{"formula": "half-Heusler TmNiSb", "xc": "r2SCAN meta-GGA", "density of states within about 0.2 eV of the Fermi energy [states/eV per atom]": 2.917, "mean Fermi speed [10⁵ m/s]": 0.478, "spin polarisation of the electronic states near the Fermi level [%]": -93.40, "maximum site-projected spin moment [Bohr magnetons]": 1.653}
{"formula": "Cu6SnPb", "sg": "Pmm2", "xc": "DFT (PBE)", "density of states within about 0.2 eV of the Fermi energy [states/eV per atom]": 0.271}
{"formula": "Mg2CdZnS4", "sg": "P4/mmm", "xc": "r2SCAN meta-GGA", "remark": "doubtful", "density of states within about 0.2 eV of the Fermi energy [states/eV per atom]": 0.018}
{"formula": "SrCaRu2O6", "sg": "I-42m", "case": "at p = 4 GPa", "xc": "DFT-LDA", "density of states within about 0.2 eV of the Fermi energy [states/eV per atom]": 0.795, "spin polarisation of the electronic states near the Fermi level [%]": -11.05, "maximum site-projected spin moment [Bohr magnetons]": 0.633}
{"formula": "Ta3Nb2C5", "sg": "R-3m", "case": "(0001) biaxial strain, ε∥ = +1%, ε⊥ = 0", "xc": "DFT (PBE)", "density of states within about 0.2 eV of the Fermi energy [states/eV per atom]": 0.357, "strain-induced change in total energy [meV per atom]": 5.191, "mean in-plane normal stress in the tension-positive convention [GPa]": 7.167}
{"formula": "Cu6GaSn", "sg": "Pmm2", "xc": "DFT (PBE)", "remark": "doubtful: the k-mesh, or the interpolation on it, may be too coarse", "density of states within about 0.2 eV of the Fermi energy [states/eV per atom]": 0.280}
{"formula": "Sn2NbTiO6", "sg": "I4mm", "case": "(001)-plane biaxial strain: +1.5%", "xc": "DFT (PBEsol)", "density of states within about 0.2 eV of the Fermi energy [states/eV per atom]": 0.291, "strain-induced change in total energy [meV per atom]": 3.288, "mean in-plane normal stress in the tension-positive convention [GPa]": 2.770}
{"formula": "Ir3Co7", "sg": "P3m1", "case": "at p = 2.5 GPa", "xc": "r2SCAN meta-GGA", "density of states within about 0.2 eV of the Fermi energy [states/eV per atom]": 0.865, "spin polarisation of the electronic states near the Fermi level [%]": -38.04, "maximum site-projected spin moment [Bohr magnetons]": 2.014}
{"formula": "rock-salt YS", "sg": "Fm-3m", "xc": "WC", "density of states within about 0.2 eV of the Fermi energy [states/eV per atom]": 0.465, "mean Fermi speed [10⁵ m/s]": 8.594, "isotropically averaged Drude plasma energy [eV]": 6.737, "directionally averaged resistivity–mean free path product [10⁻¹⁶ Ω m²]": 10.00}
{"formula": "rutile chromium dioxide", "sg": "P4_2/mnm", "xc": "TPSS", "density of states within about 0.2 eV of the Fermi energy [states/eV per atom]": 0.189, "spin polarisation of the electronic states near the Fermi level [%]": 100, "maximum site-projected spin moment [Bohr magnetons]": 1.821}
{"formula": "Rh2P", "sg": "Fm-3m", "case": "on the lattice of Rh2As", "xc": "DFT-LDA", "density of states within about 0.2 eV of the Fermi energy [states/eV per atom]": 0.374, "mean Fermi speed [10⁵ m/s]": 7.560}
{"formula": "hcp strontium", "sg": "P6_3/mmc", "xc": "WC", "density of states within about 0.2 eV of the Fermi energy [states/eV per atom]": 0.881}
{"formula": "RuFe2Ni", "sg": "P4/mmm", "case": "at p = 5 GPa", "xc": "DFT-LDA", "density of states within about 0.2 eV of the Fermi energy [states/eV per atom]": 1.329, "spin polarisation of the electronic states near the Fermi level [%]": -13.87, "maximum site-projected spin moment [Bohr magnetons]": 2.145}
{"formula": "Pb4GeSn3", "sg": "P2", "case": "ε = +2% along [001], all other strain components zero", "xc": "LAK", "density of states within about 0.2 eV of the Fermi energy [states/eV per atom]": 0.149}
{"formula": "Ru4Pt", "sg": "P-3m1", "case": "-1% biaxial strain in the (0001) plane", "xc": "DFT (PBE)", "density of states within about 0.2 eV of the Fermi energy [states/eV per atom]": 0.951, "strain-induced change in total energy [meV per atom]": 5.233, "mean in-plane normal stress in the tension-positive convention [GPa]": -6.077}
{"formula": "VWS2Se2", "case": "nanosheet", "xc": "DFT (PBEsol)", "density of states within about 0.2 eV of the Fermi energy [states/eV per atom]": 0.467}